Simulation summary

Crystal & Case & Theory & Remark & Result \\
\hline
MeNCH2 adsorbed on α-cristobalite SiO2(101) with 4.9 single silanols per nm² & non-dissociative adsorption, θ = 0.61 nm⁻² & r2SCAN+rVV10 & - & O-H(surf)···N hydrogen bond length (shortest, H···N) 1.69 angstrom; largest C-N bond length change, adsorbed minus free molecule 0.005 angstrom; largest C-H bond length change, adsorbed minus free molecule -0.005 angstrom \\
COF2/hydroxylated α-Al2O3(0001), bridging OH density 15.3 nm⁻² & non-dissociative adsorption, θ = 0.73 nm⁻² & r2SCAN+rVV10 & - & shortest H-bond distance r(H···O), surface-donated 2.09 angstrom; largest C-O bond length change, adsorbed minus free molecule 0.009 angstrom; largest C-F bond length change, adsorbed minus free molecule 0.002 angstrom \\
HF adsorbed on Si(100)-(2×1), with one Br on each dimer atom & coverage 0.85 per nm², intact & r2SCAN+rVV10 & - & shortest H···Br hydrogen-bond distance (adsorbate F-H donor) 2.23 angstrom; largest F-H bond length change, adsorbed minus free molecule 0.023 angstrom \\
amorphous Si3N4 with 4.3 NH2 and 4.3 NH per nm², with adsorbed NO & non-dissociative adsorption, θ = 0.86 nm⁻² & r2SCAN+rVV10 & one small patch, and a learned potential made the glass; the surface is metastable, as it has a lower form & N-H(surf)···O hydrogen bond length (shortest, H···O) 2.28 angstrom; largest N-O bond length change, adsorbed minus free molecule 0.015 angstrom \\